{"formula": "HfTiGe2O8", "sg": "No. 8", "case": "point defect V_Ge^0 (site 1 of 2), 36-atom cell, μi = μi(pure element)", "xc": "PBEsol", "formation energy [eV]": 11.18}
{"formula": "BaCa2MgSi2O8", "sg": "No. 147", "case": "point defect Ag_Ca, 1/6 substitution", "xc": "mBJ", "net spin magnetization integrated over the cell [μ_B]": 1, "largest on-site spin moment [μ_B]": 0.526}
{"formula": "Ti2Sn2S5Se3", "sg": "No. 8", "case": "point defect As_S (site 3 of 4), 1/10 substitution", "xc": "PBEsol", "DOS near EF (about ±0.4 eV) [states/eV per atom]": 0.349}
{"formula": "Zr4PtCu", "sg": "I422", "case": "(100) surface, 13.3 Å film", "xc": "rev-vdW-DF2", "vacuum work function [eV]": 3.46}
{"formula": "InBiS", "sg": "No. 12", "case": "nanosheet, 3 ML", "xc": "r²SCAN+D3(BJ)+SOC", "energy of cleavage [J m⁻²]": 0.37}
{"formula": "SrCuInSeS2", "sg": "No. 36", "xc": "r²SCAN", "formation enthalpy [eV atom⁻¹]": -1.14}
{"formula": "MnCoPt2Ni2", "sg": "No. 10", "case": "(110) surface, 13.7 Å thick film", "xc": "HSE06", "vacuum work function [eV]": 4.39}
{"formula": "RbO2", "sg": "No. 15", "case": "(010) surface, 4.5 Å thick film", "xc": "LDA", "theoretical band gap Eg [eV]": 0.00}
{"formula": "Sn4Ge4Se5Te3", "sg": "No. 6", "case": "nanosheet, 2 ML", "xc": "HSE06", "remark": "doubtful", "conduction band minimum below the vacuum level [eV]": 3.71}
{"formula": "ordered RhAs0.5Sb0.5", "sg": "No. 14", "xc": "r²SCAN", "formation enthalpy [eV atom⁻¹]": -0.51}
{"formula": "TiV3In2", "sg": "No. 38", "xc": "LDA", "remark": "doubtful: it includes the strain energy of another functional's geometry", "alloy formation enthalpy from the I4/mmm parent compounds V2In and Ti2In [meV atom⁻¹]": 44.09}
{"formula": "Ti2Sn", "sg": "No. 139", "case": "(001) surface, 13.5 Å thick film", "xc": "BEEF-vdW", "DOS near EF (about ±0.2 eV) [states/eV per atom]": 1.917}